Formula & Case & Method & Remark & Stable charge across the gap of In0.5Ga0.5As [e] \\
\hline
near-interface O vacancy in Al$_{2}$O$_{3}$/In$_{0.5}$Ga$_{0.5}$As(110) & 1.8 Å into the amorphous Al2O3 from interface 2, the lower (110) face of In0.5Ga0.5As against Al2O3, at a site bonded to 3 Al & HISS & one site in one model; shallow levels aren't counted & 0.00 \\